Computed values

Si-rich a-SiN:H with 13 at.% H (Si52N56H16 model), over 5 realizations of a 124-atom cell
functional: r²SCAN on r²SCAN+rVV10 geometries
remark: the glass is a bond-switching model
calculated median band gap Eg at Γ (band tails included): 2.67 eV